Calculated properties

crystal	symmetry	case	theory	remark	result	experiment
SnGe2O6	C222, #21	-	mBJ	doubtful	hole effective mass (harmonic mean over directions) 5.284 mₑ	-
manganese silicon nitride	Pna2_1, #33	-0.5% (010) biaxial strain	DFT-r2SCAN	-	hole effective mass (harmonic mean over directions) 1.322 mₑ; largest atomic spin magnetic moment 4.261 μ_B; strain energy 0.609 meV per atom; mean in-plane normal stress in the tension-positive convention -1.609 GPa	-
hübnerite (manganese tungsten oxide)	-	(100) in-plane biaxial strain of +4.5%, no out-of-plane cell relaxation	DFT-PBEsol	-	hole effective mass (harmonic mean over directions) 1.125 mₑ; largest atomic spin magnetic moment 4.324 μ_B; strain energy 41.05 meV per atom; mean in-plane normal stress in the tension-positive convention 11.97 GPa	unstrained MnWO4 (P2/c): ordered moment 4.42 μB (for Mn)
lead scandium tantalum oxide	P4/mmm, #123	8 GPa	DFT-r2SCAN	doubtful	hole effective mass (harmonic mean over directions) 0.492 mₑ	-
ZrMg4N4	P-43m, #215	-	DFT-PBEsol	-	hole effective mass (harmonic mean over directions) 1.238 mₑ	-
titanium(IV) oxide	P3_221, #154	-0.8% strain applied along the [1-100] axis	PBEsol+U	doubtful	hole effective mass (harmonic mean over directions) 1.724 mₑ	unstrained TiO2 (anatase, I41/amd): hole mass 0.8 m_e (298 K)
pyrophanite (MnTiO3)	R-3	-	LAK	doubtful	hole effective mass (harmonic mean over directions) 3.305 mₑ	-
HfMnO3	R3c, #161	+0.75% (0001) biaxial strain	DFT-PBE	doubtful	hole effective mass (harmonic mean over directions) 6.475 mₑ	-
thenardite (disodium sulfate)	Fddd, #70	+4.5% (001) biaxial strain	DFT-PBEsol	doubtful	hole effective mass (harmonic mean over directions) 7.209 mₑ	-
ScSbSTe2	R3m, #160	-	PBE+D3(BJ)	-	hole effective mass (harmonic mean over directions) 0.230 mₑ; shear modulus (VRH average) 22.39 GPa; Hill-averaged Young's modulus 55.66 GPa; second-order elastic constant C11 78.26 GPa; second-order elastic constant C12 27.02 GPa	-
AlInSc3N5	R3m, #160	-	DFT-r2SCAN	-	hole effective mass (harmonic mean over directions) 0.535 mₑ	-
Cd2BeS2Se	P3m1, #156	-	DFT-PBE	-	hole effective mass (harmonic mean over directions) 0.355 mₑ; shear modulus (VRH average) 20.99 GPa; Hill-averaged Young's modulus 56.13 GPa; second-order elastic constant C11 82.04 GPa; second-order elastic constant C12 39.84 GPa	-
InSc3N4	C2/m, #12	-1.5% (001) biaxial strain	revPBE	-	hole effective mass (harmonic mean over directions) 0.620 mₑ	-
AlGaIn2N4	I-4, #82	-	LAK	-	hole effective mass (harmonic mean over directions) 0.485 mₑ	-
vacancy-ordered double perovskite cesium hexachlorotellurate(IV)	-	-1.5% strain applied along the [110] axis	GLLB-SC	doubtful	hole effective mass (harmonic mean over directions) 2.260 mₑ	-
Ga2Sc2YN5	R3m, #160	-	DFT-r2SCAN	-	hole effective mass (harmonic mean over directions) 0.554 mₑ	-